DFT results

surface reaction AlHCl_ads → AlCl_ads + H_ads on single-crystal Mo(110); harmonic transition-state theory on r²SCAN+rVV10//rev-vdW-DF2 (remark: the same calculation in rev-vdW-DF2 missed its lab check on barriers); log10 of the forward rate constant in s⁻¹ (200 °C): 11.2; log10 of the forward rate constant in s⁻¹ (300 °C): 11.6; log10 of the forward rate constant in s⁻¹ (400 °C): 11.8; log10 of the backward rate constant in s⁻¹ (300 °C, per site at unit coverages): 10.0
reaction Ru(EtCp)(dmpd)* + O* → Ru(cyclo[C(CHCH3)CHCHCHCH])(dmpd)* + OH* on Ru(0001), dmpd: 2,4-dimethylpentadienyl; harmonic transition-state theory on r²SCAN+rVV10//rev-vdW-DF2 (remark: the same calculation in rev-vdW-DF2 missed its lab check on barriers; an adsorbed state has a lower form, perhaps behind a barrier; no saddle, and the path may rise further); log10 of the forward rate constant in s⁻¹ (200 °C, per site at unit coverages): -3.0; log10 of the forward rate constant in s⁻¹ (300 °C, per site at unit coverages): -0.3; log10 of the forward rate constant in s⁻¹ (400 °C, per site at unit coverages): 1.6